Computed values

[rev-vdW-DF2] CH3OH* dissociation to CH3O* and H* on the Ru(0001) surface with 1.9 preadsorbed EtCp ligands per nm², A = 1.59 nm² (remark: this method missed its lab check on clean surfaces' barriers; it binds differently on the clean surface; the clean surface's cell may differ in width): energy of the transition state less that on the clean surface, both relative to the gas = 0.07 eV